{"compound": "HCl-modified Ge(100) (0.8 HCl nm⁻² added to the bare p(2×2) buckled-dimer surface)", "system": "recoil ejection of GeCl from the surface, surface-normal impulse toward the vacuum on all of GeCl, linked to the slab by 3 Ge–Ge bonds, its Ge located 2.04 Å below the uppermost atom, 1.28 nm² cell at 0 K", "method": "DFT-r2SCAN", "mean length of its Ge-Ge bonds to the surface (before the kick) [Å]": 2.48, "Ge-Cl bond length within the group (before the kick) [Å]": 2.20, "total Bader charge of the group (before the kick) [e]": -0.10}